First-principles data

Compound & Space group & Method & Remark & Formation enthalpy [eV per atom] \\
\hline
C2 N2 Nb3 Ta1 & P3m1 & DFT-PBEsol & - & -0.80 \\
Hg1 Te2 Zn1 & Pmc2$_1$ & DFT-PBEsol & - & -0.26 \\
ScGa4N5 & I4/m & r2SCAN+D3(BJ)-ATM & - & -0.62 \\
As1 Na1 S2 & Pm & DFT (LDA) & doubtful: it includes the strain energy of another functional's geometry & -0.65 \\
Zn5CdTe5Se & Cm & DFT-PBEsol & - & -0.41 \\
CdHgZnSe3 & Cc & PBEsol+D3(BJ) & doubtful: it includes the strain energy of another functional's geometry & -0.39 \\
Au1 Cu1 La2 & Amm2 & DFT-PBEsol & - & -0.44 \\
Sr2Pt2Al & Immm & rev-vdW-DF2 & - & -0.87 \\
Pt1 S1 Se3 Ti1 & P3m1 & rVV10 & - & -0.73 \\
C1 Zr2 & P$\bar{3}$1m & DFT-PBEsol & - & -0.58 \\
Nb3 S5 Se1 & P3m1 & HSE06+D3(BJ) & - & -1.21 \\
Au2 B2 Ba1 & I4/mmm & MS2 & doubtful: it includes the strain energy of another functional's geometry & 0.33 \\
ScGe2SbSe5 & Cm & DFT (r2SCAN) & - & -0.66 \\
TiMo$_2$AlC$_2$ MAX phase & - & SevenNet-0 (machine-learned potential) & - & -0.54 \\
Ag3 La1 Pd2 & P6/mmm & hybrid DFT (HSE06) & - & -0.48 \\
Bi3 La3 Lu1 Sb3 Y2 & Cm & hybrid DFT (HSE06) & - & -1.31 \\
GaGe2SbSe5 & P3m1 & hybrid DFT (HSE06) & doubtful: it includes the strain energy of another functional's geometry & -0.25 \\
Zr4PdAu & Cmmm & optPBE-vdW & - & -0.47 \\
Al1 In1 P1 Sb1 & Pmc2$_1$ & optB88-vdW & - & -0.25 \\
Bi2 Se4 Sr3 Te2 & R$\bar{3}$m & r2SCAN+D4 & doubtful: it includes the strain energy of another functional's geometry & -1.43 \\
MoZrCrRu & P4mm & WC & - & -0.06 \\
Cl4 Cs2 In1 Tl1 & P2/m & DFT (LDA) & - & -1.52 \\
Ca1 Ga1 H5 & F$\bar{4}$3m & DFT (r2SCAN) & - & -0.14 \\
Hg4 Se5 Te1 Zn2 & P3m1 & DFT (r2SCAN) & - & -0.38 \\